First-principles data

Task: estimate the transition-state theory on optB88-vdW//r²SCAN+rVV10 result for the reaction [C4H7O2]* + MoCl5 → Cl* + [C4H7O2]MoCl4* at a full inhibitor layer of butanoic acid (bound by nPrCOOH → C4H7O2* + ½ H2; 5.6 per nm²) on clean (100) surface of TiN (1.78 nm² surface unit cell, gas-phase pressure of 10 Pa) (remark: not checked against measurements; each molecule is taken to wait as the bound ion; from a constrained structure, not a true saddle; the adsorbed precursor is ionized, so this holds only at about one per cell; with estimated vibrations).
Answer: kB T² d ln k/dT for the reaction from the adsorbed state at 400 °C 3.66 eV and log10 of the rate constant from the adsorbed state in s⁻¹ at 400 °C -16.7